DFT results

compound, space group, system, method, computed Eg (direct) [eV]
ordered W0.5Mo0.5O3, "Amm2, no. 38", at 3 GPa, HSE06@PBE, 2.983